DFT results

## sodium cuprate(III) (C2/m), temperature: 300
Boltzmann equation in r2SCAN+U results
average lattice thermal conductivity at 300 K from the Boltzmann transport equation with r2SCAN+U: 18.55 W/(m·K)
smallest principal value of the r2SCAN+U lattice thermal conductivity tensor at 300 K: 5.92 W/(m·K)
lattice thermal conductivity anisotropy κ_max/κ_min at 300 K (r2SCAN+U): 6.8
mean fractional phonon linewidth ⟨Γ/ω⟩ at T = 300 K from r²SCAN+U: 1.8 %
relative contribution of phonon coherences to the lattice thermal conductivity at 300 K (BTE, r2SCAN+U): 1.15 %